{"formula": "rutile O₂Sn", "sg": "P4₂/mnm", "case": "point defect In(Sn), charge 0, spin 1/2, about Cs symmetry, nucleus: Sn with 6 O at 1.99 to 2.15 Å, 2.15 Å from the atom with the most spin", "xc": "HSE06", "remark": "the isotropic part lacks core polarization", "tin-119 hyperfine tensor eigenvalue with the smallest absolute value [MHz]": 108, "intermediate-magnitude principal component of the tin-119 hyperfine interaction [MHz]": 112, "largest-magnitude ¹¹⁹Sn A-tensor principal component [MHz]": 124}